First-principles data

[HSE06 hybrid DFT] monoclinic KSbCl₄ (C2/c): computed E_gap = 3.53 eV
[HSE06 hybrid DFT] monoclinic C₄H₃CuI₂N₂ (P2₁/c): computed E_gap = 1.88 eV
[HSE06 hybrid DFT] rhombohedral CsRb₂Mn₃Cl₉ (R3̄m): computed E_gap = 5.28 eV
[HSE06 hybrid DFT] triclinic C₁₃H₁₂ClNO₃S (P1̄): computed E_gap = 4.15 eV